Calculated properties

C14H15N5O (space group P-1, triclinic); r2SCAN+rVV10; ⟨q_Bader⟩(C): 0.39 e; ⟨q_Bader⟩(H): 0.09 e; ⟨q_Bader⟩(O): -1.23 e; ⟨q_Bader⟩(N): -1.10 e